Computed values

Q: What does r²SCAN give for AlGaHgTe3Se [P1]?
A: The hole effective mass mh* harmonically averaged over directions is 0.306 m_0, the frequency of the highest optical mode at Γ in the computed cell is 342.2 cm-1 and the ΔH_mix relative to HgGaAlTe4 (I-4) and HgGaAlSe4 (I-4) is 7.871 meV per atom.

Q: What does r²SCAN give for Sc2InAl2N5 [R-3m]?
A: The hole effective mass mh* harmonically averaged over directions is 0.630 m_0.